GaN in P6_3mc, selenium on the nitrogen site at the (10-10) inversion domain boundary (IDB*), charge +1; HSE06 on r2SCAN geometries (remark: not checked against measurements); segregation energy at the site closest to the fault plane (negative = bound) 0.089 eV; E_seg at the most stable site near the fault, negative for binding -0.081 eV
Si in Fd-3m, Sn on Si's site at the extrinsic stacking fault on (111), charge 0; HSE06 on r2SCAN geometries (VASP) (remark: not checked against measurements); segregation energy at the site closest to the fault plane (negative = bound) -0.010 eV; E_seg at the most stable site near the fault, negative for binding -0.049 eV
ZnO in P6_3mc, Li on an interstitial site at the deformation-type I2 stacking fault on (0001), charge +1; HSE06 on r2SCAN geometries (remark: not checked against measurements); minimum segregation energy over sites in the planar fault, for the side of the polar fault on which the defect has the lower energy, negative if bound to the fault -0.274 eV
AlNi in Pm-3m, Ga substituting for Al at the (112) antiphase boundary, with a shift of 1/2[11-1]; RPBE on r2SCAN geometries (remark: not checked against measurements); segregation energy at the site closest to the fault plane (negative = bound) -0.138 eV